DFT results

Zn2TeS (Cm)
functional: r2SCAN meta-GGA
average electron effective mass: 0.17 mₑ